{"compound": "tetragonal WCr2PtN", "space_group": "P4/mmm, #123", "method": "PBEsol+DMFT", "largest lasting magnetic moment of any d shell in the paramagnetic regime [μ_B]": 1.396, "instantaneous d-shell moment (maximum over sites) [μ_B]": 2.448, "effective mass enhancement": 2.364}